compound  space group  system  method  calculated E_gap [eV]  measured
In2GaN3  I4/mmm  on the lattice of Sc2GaN3  PBEsol0  2.66  -
LiCuS  P63/mmc  +3% biaxial strain in the (0001) plane, other dimensions held  PBE+D3  0.65  LiCuS (phase not stated): optical gap 2.0 eV (assuming indirect transition, sputtered film, optical transmission and reflection)